Simulation summary

compound & case & method & remark & IR intensity per cell with the field normal to the surface [km/mol] \\
\hline
(101)-oriented alpha-cristobalite SiO2 with 4.9 Q3 Si-OH surface sites per nm² & band of the bend of OH bonded to Hf and Si (one mode per cell) at the reacting site before the step O-HfBr3* + H → O-HfBr2* + HBr (earlier: HfBr4 binds at O-H and loses Br as HBr), 1.6 nm² per periodic cell & r2SCAN+rVV10 & not checked against measurements & 120 \\